Computed values

Formula, Case, Theory, Remark, Result
reaction Ti(CH3CH(CH3)O)3(NH3)* → Ti(CH3CH(CH3)O)3(NH2)* + H* on N/Ti-terminated TiN(100), -, rev-vdW-DF2, this method missed its lab check, reaction barrier measured from the adsorbed reactant 0.59 eV
amorphous InGaZnO4 with a low mass density of 5.53 g cm⁻³, "Zn atom (bonded to 4 O at 1.92 to 1.98 Å), melt-quench model no. 4, without defects", LAK on r2SCAN geometries, such values missed their lab check; a learned potential made the glass, nuclear quadrupole coupling constant C_Q of ⁶⁷Zn 16.5 MHz